First-principles data

* PH3 on 1 ML OH-capped Si(111) (one OH atop each top Si), coverage 0.87 per nm², intact: r2SCAN+rVV10 (remark: an idealized termination) d_min(P_ads···H_surf), nonbonded 2.34 Å, maximum change in P–H bond length upon adsorption -0.011 Å
* beta-silicon nitride [P63/m, no. 176], Si-site Ag (Ag_Si), charge -1, spin 1, about Cs symmetry, nucleus: Si with 4 N at 1.64 to 1.75 Å, 3.0 Å from the atom with the most spin, mean of 2 alike: DD-PBE0 on HSE06 geometries (remark: the isotropic part lacks core polarization) isotropic ²⁹Si hyperfine parameter A_iso 3.62 MHz, A_dip(²⁹Si) (A∥ = A_iso + 2A_dip) -0.35 MHz
* amorphous oxide with a metal composition of In:Ga:Zn = 3:2:1, O atom (bonded to 1 In and 2 Ga; 2.80 Å from the defect) at an O vacancy holding two H (charge +2; as one H on metal and a hydroxyl; the missing O was bonded to 3 In and 1 Ga; nearest metals In at 2.1 Å, In at 2.2 Å, Ga at 2.4 Å, In at 2.4 Å and Ga at 3.7 Å): DFT-r2SCAN (remark: not checked against measurements; a learned potential made the glass; without the cell's charged background, about 0.2 eV higher per unit of positive charge; with the core hole its sign may differ) initial-state O 1s core-level binding energy shift relative to the O average in the defect-free film -0.87 eV, initial-state O 1s core-level binding energy shift relative to the same atom in the defect-free structure -0.28 eV
* a Ge dangling bond (backed by three Si) near the interface of SiO2 on relaxed Si0.75Ge0.25(001), 0.5 Å into the Si0.75Ge0.25 from interface 2, total charge 0, reaction: Ge• + H2O → Ge-OH + H: DFT-HSE06 (remark: one path at one site in one model; the released atom ends up bonded, not free; an end point may not be fully relaxed; the path dips below its start; the reactants have a lower arrangement; not checked against measurements) relative energy of the initial state (zero: separated neutral dangling bond and H2O gas molecule) 0.16 eV
* elementary step CHCHCHCHCH* + O* → CHCHCCHCH* + OH* on Ir(100): rev-vdW-DF2 (remark: not checked against measurements) reaction energy with each species adsorbed separately -0.88 eV
* transition state of the gas-phase abstraction Cu(P(CH3)3)Cp + Cl → Cu(P(CH2)(CH3)2)Cp + HCl, doublet path: ωB97X-D3(BJ) imaginary frequency magnitude 1006 cm⁻¹, sum of Hirshfeld charges on the atoms of the first reactant 0.24 e, α minus β electron population on the first reactant's atoms 0.70
* bare θ-TaN(0001), ending in Ta, surface Ta atom (bonded to 3 N, and to 2 O and Cl of the adsorbate; level with the adsorbate-free surface's top heavy atom) beside reacted MoO2Cl2 (split into ClMo (on Ta), 2 × O (on Ta) and Cl (on Ta)), coverage 1.12 per nm²: r2SCAN ΔSCF on r2SCAN+rVV10 geometries (remark: its lab check passed, but had no case like this; the surface is metastable, as it has a lower form; its calibration, in a metal, may not carry over; other products may be lower) Ta 4f7/2 core-level binding energy (CLBE, Fermi-level reference, aligned to one measured peak) 23.47 eV
* lutetium–rhenium neutral-atom pair in isolation, lowest electronic state found, classical scattering by the repulsive part of the potential, by centre-of-mass energy: scalar-relativistic ωB97M-V (remark: not checked against measurements) transport cross section at 100 eV 4.95 Å², transport cross section at 300 eV 3.39 Å², transport cross section at 1000 eV 2.08 Å², transport cross section at 3000 eV 1.25 Å²
* clean Mo(110), Al atom (in C3H11AlN; bonded to 2 H and N, and to 3 Mo of the surface) of reacted AlH3(NMe3) (split into C3H11AlN (on Mo) and H (on Mo)), coverage 0.89 per nm²: RPBE ΔSCF on r2SCAN+rVV10 geometries (remark: its lab check passed, but had no case like this; its calibration, in a metal, may not carry over; other products may be lower) Al 2p3/2 core-level binding energy (CLBE, Fermi-level reference, aligned to one measured peak) 73.00 eV
* Ge(110), with one H on each top Ge atom, after replacing 6.6 H per nm² by Br, removal of one surface atom as GeBr4(g), 1.36 nm² cell: rev-vdW-DF2//r2SCAN+rVV10 (remark: not checked against measurements; an upper bound) minimum removal energy over the sites sampled, any ligands coming from the surface 2.23 eV
* hexagonal La2O3 [P-3m1], Co on La's site, net spin 6 μB at charge +2 and 5 μB at charge +1: HSE06 + one-dimensional multiphonon theory (remark: the same atoms are lower as another defect; the spin is unsure; the host also self-traps holes; from an extrapolated curve; such values missed their lab check badly, and real capture can be far faster) direct NMP hole capture cross section, 300 K, charge state +1 2e-17 cm², direct NMP hole capture cross section, 150 K, charge state +1 4.2e-18 cm², direct NMP hole capture cross section, 450 K, charge state +1 4.1e-17 cm², hole capture coefficient Cp at 300 K by direct multiphonon capture, initial charge state +1 1.6e-10 cm³/s, thermal activation energy of σp near 300 K, hole capture by the defect in charge state +1 0.05 eV
* silicon carbide [F-43m, no. 216], Si-site Nb at a perfect (undissociated) screw dislocation, Burgers vector 1/2⟨110⟩, line along ⟨110⟩, core structure: glide set, reconstructed with a double period, one defect per 12.3 Å of line: HSE06 on r2SCAN geometries (remark: the same calculation in r2SCAN missed its lab check in Si) Eb to the dislocation (q = +1, Eb > 0 attractive) 1.25 eV
* amorphous In-Ga oxide (In:Ga = 2:1), O atom (bonded to 3 In and 1 Ga; 3.85 Å from the defect) at an O vacancy holding two H (charge +2; as one H on metal and a hydroxyl; the missing O was bonded to 1 In and 2 Ga; nearest metals Ga at 1.8 Å, Ga at 2.0 Å, In at 2.6 Å, In at 3.3 Å and In at 3.3 Å): DFT-r2SCAN (remark: such values missed their lab check; a learned potential made the glass; includes a lasting rearrangement of the glass; the sign means little, as η is near 1) ¹⁷O C_Q 2.62 MHz, electric field gradient asymmetry parameter 0.97
* second transition state in the aqueous oxidation of the Ge-Ge bond of Ge(OH)3-GeH3 (a cluster model of germanium) by H2O2 with HCl, 3 further explicit waters, etchant at 1 mol/L, its parts already together, multistep oxidation; at this point: 2 Ge-O bonds form, Ge-Cl breaks and O-O breaks: ωB97M-V/SMD//B3LYP-D4 central Ge atomic charge (IAO) 0.95 e, leaving-germanium IAO charge 0.66 e, Wiberg bond index of the forming Ge–O bond 0.34
* ruthenium monosilicide [Pm-3m, no. 221], Al dissolved, rich limits set by the pure elements or spontaneous vacancies, ignoring other compounds: optB86b-vdW on r2SCAN geometries (remark: the same calculation in r2SCAN missed its lab check) equilibrium Ea for Si-vacancy-assisted diffusion from the ground-state site, Ru-rich 2.40 eV, equilibrium activation energy Q for diffusion via Si vacancies in the Si-rich limit, measured from its lowest-energy site 3.00 eV
* amorphous Ga2O3, O atom (neighbours Ga at 1.84 Å (which has 4 O), Ga at 1.89 Å (4 O), Ga at 1.93 Å (4 O)), defect-free, quenched sample 7, 1 eV broadening, energy scale calibrated to ZnO's measured peak: LAK with a full core hole on r2SCAN geometries (remark: such values missed their lab check; a learned potential made the glass) X-ray absorption onset E_onset at the O K edge (0.25 Mb criterion) 532.92 eV, intensity-weighted mean energy of the O K-edge absorption (528–548 eV) 538.81 eV, O K-edge XANES peak energy (peak 1 of 2) 534.3 eV, O K-edge photoabsorption peak location (no. 2 of 2) 538.3 eV